* PdRhY2 (110) surface (Fm-3m, #225), 7.3 Å thick: r2SCAN+SOC computed bandgap energy 0.00 eV
* SnCd2S4 (I-4, #82): LDA computed bandgap energy 1.24 eV
* In2BSb3 (100) surface (I-4m2, #119), 8.5 Å thick: HSE06 (remark: doubtful) computed bandgap energy 0.21 eV
* TiCoNi2Al2, (010) film, about 12 Å thick (on the ordered crystal's own axes), with Cu for the outermost Al: PBEsol computed bandgap energy 0.00 eV
* NbMo (P4/nmm): HSEsol computed bandgap energy 0.00 eV
* Hg2Rb4O (110) surface (C2/m, #12), 4.1 Å thick: HSE06 computed bandgap energy 0.00 eV
* Al3CuPt (11-20) surface (P3m1, #156), 4.2 Å thick: r²SCAN computed bandgap energy 0.00 eV
* Cu3LaGe2 (10-10) surface (P63/mmc, #194), 10.6 Å thick: PBEsol computed bandgap energy 0.00 eV